{"formula": "SiC", "sg": "P6_3mc", "case": "C_Si at the Si core of the basal-plane 90° Shockley partial dislocation, 4H polytype, Burgers vector 1/3⟨1-100⟩, line along ⟨11-20⟩, glide plane (0001), core structure: glide set, with the double-period reconstruction, one defect per 12.3 Å of line", "xc": "r²SCAN", "remark": "not checked against measurements", "charge transition level ε(+2/0) at the dislocation core, relative to the bulk VBM [eV]": 0.59}